NpScLi₂Te₄ (No. 10)
functional: r2SCAN+rVV10
volume: 27.9 Å³ per atom

Sc5CuGa4 (P4/mmm)
functional: DFT-r2SCAN
volume: 18.3 Å³ per atom

Cu₆NdO₈Cl (No. 225)
functional: DFT-r2SCAN
volume: 12.5 Å³ per atom

Au₂ZnI₄ (No. 121)
functional: r2SCAN+rVV10
volume: 33.9 Å³ per atom